Relaxed structures from a DFT study of N on C's site at the perfect screw dislocation in SiC (F-43m)

They can include metastable forms and reference structures, such as a clean host or a free molecule. Learned potentials proposed many of the starting structures, and made any amorphous part.

The defect in the dipole's cell (C287NSi288, net moment 1 μB), relaxed in r2SCAN:
576
Lattice="16.3671 -15.1168 1.5399 15.8743 15.1168 -1.5401 0 0 12.3218" pbc="T T T"
Si 23.153 7.869 -0.745
C 10.64 7.193 -0.571
C 21.36 7.274 -0.588
Si 10.642 5.307 -0.52
Si 12.422 7.831 -0.464
Si 19.551 10.426 -0.458
C 14.235 4.707 -0.381
C 19.582 4.757 -0.436
Si 16.01 5.357 -0.376
C 16 7.243 -0.409
Si 17.779 7.891 -0.438
C 12.42 9.716 -0.436
C 17.771 9.779 -0.397
Si 14.193 10.365 -0.364
Si 14.263 2.821 -0.272
C 14.174 12.251 -0.253
Si 15.936 12.91 -0.221
C 10.923 -0.393 0.049
Si 26.02 0.223 -0.018
Si 31.334 0.305 0.019
C 15.877 14.795 -0.027
Si 4.422 0.369 0.069
Si 23.104 0.43 0.135
C 19.774 -2.808 0.31
Si 10.877 -2.282 0.297
C 4.373 2.25 0.299
Si 27.683 2.773 0.336
Si 21.546 -2.156 0.371
C 25.896 2.1 0.436
C 9.128 -2.991 0.524
Si 6.146 2.869 0.504
Si 9.095 -4.819 0.603
C 6.142 4.756 0.583
C 23.405 -5.34 0.667
Si 24.063 5.344 0.698
C 24.065 7.231 0.741
C 7.284 -5.364 0.843
Si 7.937 5.34 0.815
C 7.943 7.228 0.77
Si 25.196 -4.747 0.916
C 22.259 4.785 0.924
Si 9.74 7.823 0.929
C 25.185 -2.847 0.997
Si 22.261 2.928 1.015
Si 20.462 7.909 0.988
C 20.459 9.8 1.036
Si 5.422 -2.136 1.145
C 8.271 -0.462 1.122
C 9.805 2.144 1.075
C 11.552 4.682 1.065
Si 13.331 5.326 1.133
Si 18.684 5.383 1.111
C 13.323 7.212 1.094
C 18.679 7.27 1.085
Si 15.1 7.86 1.131
Si 11.523 10.336 1.095
C 3.65 -2.798 1.202
Si 26.967 -2.262 1.228
C 20.497 2.246 1.217
Si 11.576 2.795 1.177
C 16.908 4.736 1.173
C 15.092 9.746 1.168
Si 16.866 10.397 1.17
C 15.164 2.193 1.305
Si 16.93 2.849 1.281
C 16.839 12.283 1.283
C 26.892 -0.382 1.507
C 18.754 -0.293 1.532
Si 1.75 0.339 1.55
Si 9.947 0.266 1.462
Si 15.224 0.307 1.508
Si 20.493 0.354 1.454
C 13.472 -0.351 1.556
C 5.318 -0.256 1.577
Si 28.67 0.275 1.567
Si 13.518 -2.237 1.747
C 15.406 -12.924 1.751
Si 17.174 -12.268 1.773
C 17.084 -2.834 1.767
Si 18.849 -2.176 1.782
C 28.604 2.159 1.819
Si 3.474 2.875 1.841
C 17.153 -10.38 1.879
Si 13.573 -9.798 1.919
Si 18.93 -9.733 1.941
Si 15.345 -7.259 1.92
C 15.336 -5.372 1.883
Si 17.112 -4.721 1.881
C 11.755 -2.889 1.852
C 11.788 -10.449 1.987
C 13.565 -7.909 1.956
C 18.926 -7.845 1.967
C 20.708 -5.315 2.016
Si 11.764 -4.774 1.959
C 22.508 -2.786 2.048
Si 8.181 -2.25 2.011
Si 9.984 -7.288 2.124
Si 20.709 -7.206 2.064
C 9.986 -5.409 2.123
Si 22.501 -4.691 2.144
Si 6.998 0.445 2.107
C 7.053 2.308 2.097
Si 24.973 2.815 2.123
C 24.98 4.702 2.169
Si 23.155 7.881 2.335
Si 6.377 -4.695 2.446
C 8.858 4.696 2.429
C 26.112 -5.418 2.469
C 6.386 -2.793 2.54
Si 23.082 0.487 2.542
C 23.169 2.351 2.536
Si 8.859 2.804 2.494
Si 21.358 5.402 2.505
C 10.641 7.196 2.512
C 21.361 7.283 2.494
Si 24.307 -2.248 2.572
C 19.58 4.762 2.643
Si 10.646 5.311 2.562
Si 12.423 7.831 2.618
Si 17.777 7.889 2.643
C 12.419 9.716 2.647
Si 19.548 10.421 2.622
C 27.887 -2.898 2.746
C 14.231 4.702 2.7
Si 16.007 5.354 2.705
C 15.999 7.241 2.672
C 17.769 9.776 2.684
Si 14.193 10.366 2.718
Si 2.729 -2.175 2.808
Si 29.647 -2.24 2.848
C 12.48 2.16 2.782
C 17.828 2.227 2.841
Si 14.255 2.814 2.809
Si 19.593 2.877 2.752
C 14.174 12.252 2.83
Si 15.936 12.911 2.862
C 29.607 -0.354 3.047
C 21.415 -0.253 3.035
Si 12.533 0.278 3.045
Si 17.867 0.34 3.037
C 10.731 -0.376 3.134
C 2.631 -0.292 3.057
C 16.123 -0.322 3.075
Si 31.353 0.306 3.087
Si 4.366 0.36 3.141
C 15.878 14.797 3.059
Si 26.073 0.268 3.151
C 18.075 -12.891 3.291
Si 14.502 -12.302 3.327
C 14.419 -2.866 3.303
Si 16.18 -2.207 3.271
C 14.477 -10.413 3.435
Si 16.254 -9.762 3.429
C 18.016 -5.338 3.448
Si 14.439 -4.752 3.414
C 19.769 -2.798 3.388
Si 10.835 -2.252 3.377
Si 21.541 -2.133 3.447
C 4.371 2.251 3.379
Si 27.7 2.796 3.423
C 19.827 -10.358 3.489
C 16.245 -7.874 3.461
Si 12.67 -7.285 3.515
Si 18.024 -7.227 3.49
C 12.666 -5.401 3.484
Si 19.796 -4.691 3.51
C 24.385 -0.452 3.469
C 25.928 2.147 3.53
Si 10.894 -9.807 3.573
Si 21.607 -9.726 3.628
C 10.89 -7.925 3.619
C 21.607 -7.845 3.636
C 9.046 -2.82 3.601
Si 6.136 2.923 3.595
C 23.407 -5.364 3.744
Si 9.065 -4.743 3.68
C 6.138 4.783 3.67
Si 23.4 -7.248 3.795
Si 24.054 5.347 3.78
C 24.062 7.234 3.82
C 7.28 -5.344 3.924
Si 7.941 5.344 3.897
C 7.944 7.229 3.853
Si 25.22 -4.822 3.982
C 22.253 4.782 4.017
Si 9.741 7.82 4.021
C 25.252 -2.99 4.053
Si 22.255 2.906 4.094
C 11.546 4.674 4.149
Si 20.457 7.909 4.071
C 20.453 9.794 4.119
Si 5.423 -2.157 4.224
C 9.785 2.117 4.178
Si 13.329 5.321 4.215
Si 18.681 5.384 4.193
C 13.321 7.209 4.176
C 18.677 7.269 4.166
Si 15.1 7.859 4.213
C 15.092 9.746 4.249
Si 11.522 10.333 4.182
C 3.649 -2.809 4.282
Si 27.004 -2.285 4.295
C 20.488 2.256 4.297
Si 11.566 2.78 4.267
C 16.907 4.736 4.254
Si 16.867 10.398 4.251
C 15.163 2.193 4.383
Si 16.928 2.85 4.36
C 16.842 12.286 4.365
Si 20.513 0.371 4.521
C 13.47 -0.355 4.604
C 27.045 -0.396 4.557
C 5.259 -0.29 4.635
C 18.759 -0.285 4.61
Si 1.755 0.34 4.642
Si 15.218 0.305 4.571
Si 28.743 0.275 4.637
Si 6.979 0.418 4.624
Si 9.901 0.241 4.721
C 15.412 -12.924 4.829
C 17.083 -2.831 4.849
Si 13.514 -2.24 4.816
Si 17.177 -12.268 4.853
C 11.75 -2.895 4.91
Si 18.848 -2.17 4.862
C 28.622 2.16 4.896
Si 3.474 2.876 4.925
C 17.154 -10.381 4.959
Si 13.578 -9.79 5.002
Si 18.93 -9.736 5.021
C 13.569 -7.903 5.039
C 18.923 -7.85 5.047
Si 15.347 -7.256 5.002
C 15.336 -5.369 4.965
Si 11.763 -4.778 5.027
Si 17.111 -4.719 4.963
C 11.799 -10.433 5.07
Si 20.706 -7.216 5.142
C 20.699 -5.33 5.092
C 22.487 -2.827 5.1
Si 9.982 -7.288 5.186
C 9.982 -5.408 5.172
Si 22.488 -4.715 5.213
C 24.377 -0.469 5.162
C 7.042 2.241 5.156
Si 24.958 2.801 5.183
C 24.968 4.695 5.248
Si 8.175 -2.3 5.268
Si 23.152 7.874 5.418
Si 6.367 -4.708 5.535
Si 24.296 -2.311 5.467
C 8.849 4.691 5.509
C 26.113 -5.425 5.566
C 6.367 -2.82 5.643
C 8.264 -0.47 5.608
C 23.153 2.268 5.586
Si 8.839 2.798 5.574
Si 10.642 5.307 5.645
Si 21.353 5.409 5.581
C 10.639 7.192 5.597
C 21.357 7.285 5.576
C 19.578 4.764 5.726
Si 12.422 7.83 5.701
Si 17.779 7.891 5.725
C 12.419 9.714 5.73
Si 19.551 10.426 5.704
C 27.885 -2.903 5.836
Si 19.589 2.88 5.829
C 14.236 4.707 5.781
Si 16.01 5.357 5.786
C 16.001 7.243 5.754
C 17.771 9.779 5.766
Si 14.192 10.364 5.8
Si 2.734 -2.169 5.89
Si 29.645 -2.242 5.935
C 12.499 2.163 5.864
C 17.824 2.227 5.922
Si 14.263 2.821 5.89
C 14.173 12.25 5.913
Si 15.935 12.909 5.944
Si 26.029 0.237 6.047
C 29.612 -0.356 6.144
C 2.66 -0.285 6.146
C 21.349 -0.304 6.096
Si 12.617 0.278 6.124
Si 17.858 0.34 6.111
Si 23.049 0.45 6.063
C 15.876 14.795 6.142
C 10.923 -0.392 6.211
C 16.106 -0.32 6.155
Si 31.352 0.306 6.179
Si 4.422 0.37 6.232
C 18.076 -12.89 6.374
Si 14.511 -12.297 6.408
C 14.409 -2.862 6.384
Si 16.174 -2.206 6.351
C 14.482 -10.411 6.515
Si 16.256 -9.761 6.509
C 16.246 -7.875 6.541
C 18.013 -5.343 6.528
Si 14.434 -4.749 6.495
C 19.763 -2.814 6.465
Si 10.877 -2.281 6.458
Si 21.534 -2.168 6.513
C 4.374 2.25 6.461
Si 27.685 2.778 6.491
C 19.828 -10.356 6.571
Si 12.665 -7.282 6.595
Si 18.024 -7.229 6.57
C 12.658 -5.395 6.565
Si 19.792 -4.701 6.588
C 25.9 2.114 6.583
Si 10.886 -9.804 6.652
Si 21.606 -9.72 6.718
C 10.88 -7.913 6.699
C 21.607 -7.84 6.721
C 9.128 -2.99 6.686
Si 6.147 2.87 6.666
C 6.143 4.757 6.745
C 23.402 -5.355 6.821
Si 9.095 -4.817 6.764
Si 23.401 -7.242 6.876
Si 24.06 5.348 6.86
C 7.942 7.233 6.933
C 24.064 7.234 6.903
C 7.284 -5.36 7.005
Si 25.197 -4.768 7.049
Si 7.937 5.343 6.977
C 25.193 -2.88 7.094
C 22.255 4.792 7.085
Si 9.735 7.836 7.094
C 9.805 2.145 7.237
Si 22.254 2.934 7.158
C 11.552 4.684 7.229
C 18.679 7.271 7.249
Si 20.462 7.91 7.154
C 20.46 9.8 7.2
Si 5.422 -2.136 7.308
C 8.271 -0.461 7.284
Si 11.576 2.796 7.34
C 16.909 4.737 7.337
Si 13.331 5.326 7.296
Si 18.684 5.384 7.276
C 13.323 7.213 7.258
Si 15.1 7.86 7.294
C 15.091 9.746 7.331
Si 11.515 10.345 7.256
Si 16.865 10.397 7.333
C 3.65 -2.798 7.365
Si 26.969 -2.26 7.362
C 20.492 2.25 7.371
Si 16.931 2.85 7.445
C 16.837 12.283 7.447
C 15.165 2.193 7.469
C 26.912 -0.381 7.599
Si 9.947 0.266 7.624
Si 20.471 0.357 7.596
C 13.473 -0.351 7.72
C 5.318 -0.255 7.74
C 18.742 -0.294 7.691
Si 1.75 0.339 7.716
Si 15.224 0.307 7.673
Si 28.676 0.275 7.698
C 15.413 -12.923 7.912
Si 17.177 -12.266 7.935
C 17.083 -2.834 7.928
Si 13.519 -2.237 7.909
Si 18.849 -2.177 7.942
C 17.155 -10.38 8.041
C 15.336 -5.371 8.044
Si 17.111 -4.721 8.042
C 11.755 -2.889 8.014
C 28.603 2.159 7.973
Si 3.475 2.877 8.004
C 11.791 -10.444 8.145
Si 13.574 -9.796 8.079
Si 18.93 -9.734 8.102
C 13.566 -7.907 8.117
C 18.925 -7.847 8.128
Si 15.345 -7.258 8.081
Si 11.765 -4.774 8.12
Si 20.707 -7.209 8.223
C 20.702 -5.322 8.173
C 22.496 -2.81 8.183
Si 8.181 -2.249 8.172
Si 9.984 -7.287 8.285
C 9.986 -5.408 8.284
Si 22.491 -4.703 8.295
Si 6.998 0.446 8.268
C 7.053 2.31 8.259
Si 24.978 2.802 8.261
C 24.978 4.694 8.325
Si 23.052 0.483 8.536
Si 23.156 7.877 8.498
C 26.1 -5.395 8.634
Si 6.377 -4.695 8.609
Si 24.299 -2.284 8.611
C 8.858 4.7 8.59
C 6.386 -2.793 8.703
C 23.173 2.323 8.657
Si 8.859 2.807 8.656
Si 10.645 5.318 8.724
Si 21.363 5.392 8.671
C 10.637 7.209 8.675
C 21.363 7.276 8.66
C 19.584 4.759 8.807
C 15.999 7.241 8.834
Si 12.421 7.838 8.779
Si 17.778 7.889 8.805
C 12.413 9.724 8.808
C 17.769 9.776 8.846
Si 19.549 10.421 8.784
C 27.869 -2.888 8.904
C 12.481 2.16 8.944
Si 19.6 2.874 8.915
C 14.232 4.702 8.861
Si 16.008 5.354 8.867
Si 14.189 10.369 8.879
Si 2.728 -2.175 8.971
Si 29.633 -2.238 9.009
C 24.438 -0.507 8.962
C 17.833 2.226 9.005
Si 14.256 2.814 8.972
C 14.164 12.255 8.992
Si 15.929 12.911 9.024
C 29.577 -0.353 9.211
C 2.629 -0.292 9.221
C 16.129 -0.321 9.241
C 21.433 -0.255 9.158
Si 12.534 0.278 9.208
Si 17.876 0.339 9.205
Si 26.05 0.257 9.248
C 15.864 14.797 9.223
C 10.731 -0.376 9.296
Si 31.336 0.306 9.252
Si 4.365 0.361 9.304
Si 16.184 -2.207 9.434
C 18.075 -12.89 9.454
Si 14.501 -12.301 9.485
C 14.421 -2.866 9.465
C 19.782 -2.795 9.547
Si 10.835 -2.252 9.538
C 4.371 2.252 9.542
C 14.477 -10.413 9.595
Si 16.254 -9.761 9.59
C 16.246 -7.873 9.622
C 12.667 -5.402 9.646
C 18.019 -5.336 9.609
Si 14.44 -4.752 9.576
Si 21.562 -2.13 9.592
Si 27.688 2.787 9.578
C 19.828 -10.355 9.65
Si 10.892 -9.81 9.731
Si 12.67 -7.286 9.675
Si 18.026 -7.225 9.651
Si 19.802 -4.688 9.669
C 25.913 2.131 9.679
Si 21.608 -9.722 9.79
C 10.889 -7.927 9.779
C 21.609 -7.84 9.798
Si 9.066 -4.744 9.842
C 9.046 -2.82 9.762
Si 6.136 2.926 9.756
C 6.139 4.787 9.832
C 23.404 -5.348 9.905
Si 24.059 5.333 9.94
Si 23.401 -7.237 9.956
C 7.943 7.239 10.014
C 24.063 7.224 9.98
C 7.28 -5.346 10.086
Si 25.203 -4.774 10.148
Si 7.941 5.35 10.058
C 25.213 -2.912 10.214
C 22.266 4.747 10.177
Si 9.735 7.84 10.182
Si 20.459 7.905 10.232
C 9.785 2.118 10.339
Si 22.275 2.856 10.263
C 11.546 4.675 10.308
C 13.321 7.211 10.335
C 18.677 7.267 10.328
C 20.453 9.791 10.28
Si 11.516 10.345 10.343
C 3.65 -2.809 10.443
Si 5.423 -2.157 10.385
Si 11.566 2.781 10.426
C 16.908 4.735 10.416
Si 13.328 5.322 10.375
Si 18.684 5.38 10.355
Si 15.1 7.86 10.372
C 15.091 9.747 10.408
Si 16.867 10.398 10.411
Si 26.978 -2.27 10.454
C 15.165 2.193 10.545
C 20.501 2.245 10.458
Si 16.932 2.849 10.522
C 16.841 12.286 10.523
C 26.958 -0.39 10.734
Si 15.222 0.305 10.734
Si 20.561 0.366 10.684
C 13.472 -0.355 10.766
C 5.259 -0.29 10.796
C 18.793 -0.285 10.774
Si 1.747 0.339 10.804
Si 28.693 0.273 10.8
Si 6.979 0.418 10.784
Si 9.9 0.241 10.882
C 15.406 -12.924 10.991
Si 17.174 -12.268 11.014
C 17.092 -2.829 11.011
Si 13.515 -2.24 10.977
Si 18.862 -2.169 11.024
C 17.154 -10.38 11.12
C 15.339 -5.369 11.127
Si 17.115 -4.717 11.124
C 11.751 -2.896 11.071
C 28.608 2.158 11.057
Si 3.473 2.876 11.086
C 11.795 -10.439 11.229
Si 13.575 -9.793 11.161
Si 18.931 -9.732 11.182
C 13.568 -7.905 11.2
C 18.927 -7.844 11.208
Si 15.347 -7.257 11.163
Si 11.762 -4.779 11.188
Si 9.982 -7.292 11.347
Si 20.712 -7.206 11.303
C 9.982 -5.411 11.333
C 20.711 -5.313 11.254
C 22.514 -2.778 11.273
C 7.042 2.241 11.316
Si 24.962 2.779 11.348
Si 22.503 -4.686 11.378
Si 8.174 -2.301 11.429
C 24.97 4.68 11.41
C 26.1 -5.392 11.731
Si 6.367 -4.71 11.696
Si 24.31 -2.233 11.685
Si 8.839 2.798 11.734
C 8.849 4.692 11.668
Si 21.36 5.395 11.738
C 6.367 -2.822 11.804
C 8.263 -0.471 11.769
C 23.175 2.208 11.775
N 24.451 -0.499 11.927
C 27.868 -2.89 12
Si 2.733 -2.169 12.049
C 12.499 2.163 12.023
Si 19.598 2.872 11.992
Si 29.633 -2.239 12.097
C 17.83 2.225 12.083
C 29.578 -0.355 12.309
C 2.66 -0.285 12.304
C 16.115 -0.32 12.315
C 21.408 -0.299 12.28
Si 12.617 0.278 12.284
Si 17.874 0.338 12.272
C 18.072 -12.891 12.535
C 14.412 -2.862 12.544
Si 16.178 -2.206 12.511
Si 14.502 -12.301 12.568
C 14.478 -10.414 12.675
C 19.828 -10.354 12.732
Si 16.255 -9.762 12.67
C 16.247 -7.875 12.702
Si 18.026 -7.227 12.731
C 12.658 -5.396 12.726
C 18.018 -5.34 12.69
Si 14.435 -4.749 12.656
Si 10.885 -9.811 12.813
Si 12.665 -7.284 12.756
Si 19.799 -4.695 12.751
Si 21.607 -9.716 12.879
C 10.88 -7.918 12.86
C 21.609 -7.834 12.882
Si 23.403 -7.233 13.039
